| formula | space group | case | functional | net moment [μB per atom] |
|---|---|---|---|---|
| Mn1 Ni2 Pd1 | P4/mmm, #123 | - | DFT (r2SCAN) | 1.37 |
| L10 IrMn | P4/mmm, #123 | under uniaxial strain of +2.25% in the [001] direction | DFT (r2SCAN) | 0.00 |